Formula	System	Theory	Remark	Highest harmonic wavenumber of H [cm-1]	Bader charge of H [e]
interstitial H in amorphous Ga-Zn oxide (Ga:Zn = 5:1)	charge -1, with H bonded to Ga at 1.68 Å, Ga at 1.81 Å, and 2.44 Å from the nearest O	r2SCAN	a learned potential made the glass; this method's wavenumbers just missed their lab check	1535	-0.47